- CuIrS4 (P21/c): r2SCAN interband ε2 at 3 eV 7.4, interband ε2 at 5 eV 9.8
- monoclinic CsH2PO4 (P21/c, #14): r2SCAN electron density-of-states effective mass 0.48 m0, electron effective density of states (Nc) at 300 K 8.3e+18 per cm³, ΔE to next CB 0.60 eV, hole effective mass 8.2 m0, hole DOS mass mdh 8.2 m0, valence band effective density of states Nv at 300 K 5.9e+20 per cm³
- trigonal Mn2Rh3Sb (P-3m1, #164): r2SCAN (remark: metallic, and in good metals electrons carry most of the heat) B/G 2.37, longitudinal acoustic velocity 5.41 km s⁻¹, sound velocity vT (shear mode) 2.81 km s⁻¹, Debye-averaged speed of sound 3.14 km s⁻¹, Debye temperature θD 380 K, amorphous limit of the lattice thermal conductivity 1.0 W/m-K
- monoclinic Ag2Cr2PS6 (C2/m, #12): r2SCAN theoretical minimum direct band gap 0.82 eV
- monoclinic MgPTe3 (C2/m, #12): r2SCAN+rVV10 P–P nearest-neighbor distance 2.25 Å, shortest P–Te bond length 2.44 Å, shortest Mg–Te bond length 2.96 Å
- trigonal C4H8F4MoN2O4Zn (P3121, #152): r2SCAN+rVV10 electron density-of-states effective mass 23 m0, electron effective density of states (Nc) at 300 K 2.7e+21 per cm³, ΔE to next CB 0.00 eV, hole effective mass 3.3 m0, hole DOS mass mdh 3.2 m0, valence band effective density of states Nv at 300 K 1.5e+20 per cm³
- tetragonal CeCo2As2 (I4/mmm, #139): r2SCAN interband ε2 at 0.5 eV 49, interband ε2 at 0.75 eV 44, interband ε2 at 1 eV 32, interband ε2 at 1.25 eV 27, interband ε2 at 1.5 eV 23, interband ε2 at 2 eV 17
- Rb3AgHg2Cl8 (P-3m1): r2SCAN+rVV10 principal component of the electric field gradient at the silver site -2.57 ×10²¹ V/m², EFG asymmetry (Ag) 0.00
- rhombohedral BiAlO3 (R3m, #160): r2SCAN shifted to the HSE06 gap ordinary index no at 589 nm (E ⊥ c) 2.36, refractive index nc at 589 nm 2.30
- tetragonal TaFe2Pt (I-4m2, #119): r2SCAN ρ × λ (worst axis) 12.1 ×10⁻¹⁶ Ω m², spin polarization P of the electric current 1 %
- BaSrTe4 (P4/nbm): r2SCAN bandgap (r2SCAN, SOC not included) 0.65 eV
- cubic Sr2Au6Ga (Fm-3m, #225): r2SCAN cell volume per atom 22.4 Å^3/atom
- tetragonal Ca3LaMg4 (P4/mmm, #123): r2SCAN reflectance at 450 nm 57 %, reflectance at 550 nm 57 %, reflectance at 633 nm 62 %, reflectance at 650 nm 62 %
- orthorhombic Ca6MgAg2 (Immm, #71): r2SCAN formation energy per atom -0.17 eV atom⁻¹
- trigonal V8Al4CN3 (P-3m1, #164): r2SCAN formation energy per atom -0.82 eV atom⁻¹
- orthorhombic Rb2NaTlP2 (Ibam, #72): r2SCAN+rVV10 electron effective mass 0.27 m0